Simulation summary

| Formula | Space group | Functional | Remark | Result |
|---|---|---|---|---|
| trigonal Ir2CaP2 | P3_221, trigonal | r2SCAN with spin–orbit coupling | The undoped crystal's own electrons and holes change the coefficient by 10 μV/K or more up to 10¹⁸ per cm³ at 300 K, up to 10²⁰ at 600 K and up to 10²⁰ at 900 K, and the second set's often at heavier doping and lower temperature too. Those values, of which some even have their sign reversed, hang on the gap, and on giving electrons and holes the same relaxation time. r2SCAN usually makes a gap too narrow. HSE06 gives these bands a gap of 0.57 eV | σa/τ (undoped, 300 K) 0.0055 ×10¹⁸ per Ω m s; σa/τ (undoped, 600 K) 0.41 ×10¹⁸ per Ω m s; σa/τ (undoped, 900 K) 2.1 ×10¹⁸ per Ω m s; σcc/τ at zero doping and T = 300 K 0.0083 ×10¹⁸ per Ω m s; σcc/τ at zero doping and T = 600 K 0.63 ×10¹⁸ per Ω m s; σcc/τ at zero doping and T = 900 K 3.3 ×10¹⁸ per Ω m s |
| C8H16Au2N8Zn | C2/m | r2SCAN with spin–orbit coupling | - | 900 K conductivity-to-relaxation-time ratio (undoped) 0.00011 ×10¹⁸ per Ω m s |
| orthorhombic NiTaP | Pnma, orthorhombic | r2SCAN with spin–orbit coupling | The undoped crystal's own electrons and holes change the coefficient by 10 μV/K or more up to 10²¹ per cm³ at 300 K, up to 10²¹ at 600 K and up to 10²¹ at 900 K, and the second set's often at heavier doping and lower temperature too. Those values hang on the overlap, and on giving electrons and holes the same relaxation time. r2SCAN can close a real gap. HSE06 gives these bands no gap | 300 K conductivity-to-relaxation-time ratio (undoped) 59 ×10¹⁸ per Ω m s; 600 K conductivity-to-relaxation-time ratio (undoped) 75 ×10¹⁸ per Ω m s; 900 K conductivity-to-relaxation-time ratio (undoped) 94 ×10¹⁸ per Ω m s |
| SrCaMg2Sn2 | P3m1 | r2SCAN with spin–orbit coupling | The undoped crystal's own electrons and holes change the coefficient by 10 μV/K or more up to 10²⁰ per cm³ at 300 K, up to 10²⁰ at 600 K and up to 10²⁰ at 900 K, and the second set's often at heavier doping and lower temperature too. Those values, of which some even have their sign reversed, hang on the overlap, and on giving electrons and holes the same relaxation time. r2SCAN can close a real gap. HSE06 gives these bands no gap | σa/τ (undoped, 300 K) 33 ×10¹⁸ per Ω m s; σa/τ (undoped, 600 K) 36 ×10¹⁸ per Ω m s; σa/τ (undoped, 900 K) 41 ×10¹⁸ per Ω m s; σcc/τ at zero doping and T = 300 K 26 ×10¹⁸ per Ω m s; σcc/τ at zero doping and T = 600 K 28 ×10¹⁸ per Ω m s; σcc/τ at zero doping and T = 900 K 30 ×10¹⁸ per Ω m s |